According to r2SCAN+rVV10, Ag3TaTe4 (P-43m) has a B/G of 2.13, a vl of 2.36 km s⁻¹, a shear sound velocity of 1.27 km s⁻¹, an average elastic wave velocity vm of 1.41 km s⁻¹, a Debye temperature of 133 K and a minimal lattice thermal conductivity (k_min) of 0.27 W m⁻¹ K⁻¹. At the r2SCAN meta-GGA level, Au2InAl3 (P-4m2) shows a bulk modulus K of 107 GPa.